the ligand redistribution BH(CH₃)₂(g) + SiH₄(g) → BH₂CH₃(g) + SiH₃CH₃(g) was studied in transition-state theory with Eckart tunneling on ωB97M-V//ωB97X-D3(BJ) (remark: not checked against measurements), where its log10 of the rate constant in cm³ molecule⁻¹ s⁻¹ (100 °C, high-pressure limit) equals -27.9, its log10 of the rate constant in cm³ molecule⁻¹ s⁻¹ (200 °C, high-pressure limit) equals -25.0, its log10 of the rate constant in cm³ molecule⁻¹ s⁻¹ (300 °C, high-pressure limit) equals -23.0 and its log10 of the rate constant in cm³ molecule⁻¹ s⁻¹ (400 °C, high-pressure limit) equals -21.6.
A missing O atom neighboring Ti replacing Mg in periclase (MgO) (charge +1, spin 1/2, about C2v symmetry, nucleus: O with 6 Mg at 2.07 to 2.11 Å, 4.67 Å from the atom with the most spin, mean of 2 alike) was studied in hybrid DFT (HSE06), where its principal ¹⁷O hyperfine value (smallest in size) equals 2.27 MHz, its principal ¹⁷O hyperfine value (middle in size) equals 2.30 MHz, its principal ¹⁷O hyperfine value (largest in size) equals 2.95 MHz and its core-polarization part of the isotropic ¹⁷O hyperfine coupling equals -0.21 MHz.
an additional rhodium atom in the amorphous Ta₃N₅ matrix (q = +2, midgap Fermi level, mean over the most stable site in each supercell) was studied in PBEsol on r²SCAN geometries (remark: not checked against measurements; a learned potential made the glass), where its solution energy (against bulk Rh) equals -0.42 eV and its solution energy (against a free Rh atom) equals -7.10 eV.
An ordered monolayer of the amine C6H7N (R-NH2 → RNH2*, R = phenyl) on wurtzite ZnO, clean (101̄0) surface (2.39 molecules/nm², 2 per cell) was studied in optB88-vdW on rev-vdW-DF2 geometries (remark: not checked against measurements), where its reaction energy per molecule (from the uncoated surface and the gas, negative if favourable) equals -1.88 eV.
Within LAK on r²SCAN geometries, an O atom (bonded to 1 In, 1 Ga and 2 Zn; 3.52 Å from the defect) at interstitial H (charge -1; as a hydroxyl; nearest metals In at 2.7 Å, Zn at 2.7 Å, Ga at 2.8 Å, Zn at 2.8 Å and Zn at 3.3 Å) in In-Ga-Zn oxide (amorphous, 5:1:6 metal atomic ratio) (remark: such values missed their lab check; a learned potential made the glass; it may ionize in a larger cell; metals trap two of the electrons, and in HSE06 such forms are almost never as stable as charge +1) is found to have a quadrupole coupling C_Q of ¹⁷O of -1.96 MHz.
Within hybrid DFT (HSE06), an O atom (bonded to 1 Si at 1.56 Å and 1 Al at 1.73 Å with an angle of 163°; 3.3 Å from the defect's centre; 2.7 Å into the amorphous Al2SiO5 from the interface at the Ga face (0001) of GaN) at a Ga dangling bond (backed by three N) with added F (charge 0; 0.2 Å into the GaN from the interface at the Ga face (0001) of GaN) in a stack of Al₂SiO₅/GaN(0001) stack (remark: one small model of the interface) is found to have an intrinsic-atomic-orbital (IAO) charge of O (ground state) of -0.92 e.
Within LAK on r²SCAN geometries, a Ga atom (bonded to 4 O; 3.39 Å from the defect) at an O vacancy holding two H (charge 0; as two H on metals; the missing O was bonded to 1 In and 3 Zn; nearest metals Zn at 1.8 Å, In at 1.9 Å, Zn at 2.0 Å, Zn at 3.2 Å and Zn at 3.2 Å) in a-InGaZnO₄ at a low density of 4.75 g/cm³ (remark: such values missed their lab check; a learned potential made the glass; includes a lasting rearrangement of the glass) is found to have a quadrupole coupling C_Q of ⁷¹Ga of 15.2 MHz.
Ga_As defect near the interface between Al₂O₃ and As-terminated GaAs(001) (1.5 Å into the GaAs from interface 2, the lower As-terminated (001) face of GaAs against Al2O3, at a site bonded to 1 Al + 1 As + 2 Ga) was studied in TASK (remark: one site in one model; the same calculation in HSE06 missed its lab check), where its transition level above valence band of GaAs (-1/-2) equals 0.83 eV.